DFT results

[WC] Ti4IrNi3 (R-3m, No. 166), +1.6% biaxial strain in the (0001) plane: density of states within about 0.2 eV of the Fermi level = 1.300 states/eV per atom
[HISS] MgLa3O (Pmmm, No. 47): calculated band gap = 0.00 eV
[DFT-r2SCAN] TiCuAl2 (P4/mmm, No. 123): elastic Debye temperature = 549.4 K
[DFT-r2SCAN] BeZn2SeTe2 (P3m1): elastic constant C13 = 30.35 GPa, elastic constant C33 = 118.3 GPa, elastic constant C44 = 27.39 GPa, Poisson's ratio (Hill average) = 0.268, longitudinal speed of sound in a polycrystal = 4.306 km/s, transverse speed of sound in a polycrystal = 2.424 km/s
[DFT-HSE06] ZnSnP14 (Pnma, No. 62), -1.5% uniaxial strain along [010]: volume = 21.1 Å³/atom
[MACE-MPA-0 (machine-learned potential)] In2GaAl2P5 (I-4m2, No. 119): volume = 23.0 Å³/atom
[PBEsol+SOC] TaNiCo4 (F-43m, No. 216): density of states within about 0.2 eV of the Fermi level = 1.726 states/eV per atom, largest spin moment on one atom = 0.948 μB, largest orbital moment on one atom, in size = 0.068 μB
[HSE12] Sr4AuAg3 (Pmm2, No. 25): density of states within about 0.2 eV of the Fermi level = 0.420 states/eV per atom